{"compound": "bare Cu(111) versus bare amorphous HfO2", "system": "initial uptake of tetrakis(tert-butoxo)hafnium with no inhibitor, precursor at 10 Pa", "method": "transition-state theory on rev-vdW-DF2//r2SCAN+rVV10 (no better than guessing on published processes)", "remark": "this method missed its lab check on sticking probabilities; first steps on ideal surfaces, not a film's selectivity; one patch of a glass that a learned potential made; this approach missed its lab check on selectivity; uptake on bare HfO2 may be too high", "lg of the Cu(111)/bare HfO₂ uptake rate ratio at 150 °C": -5.1}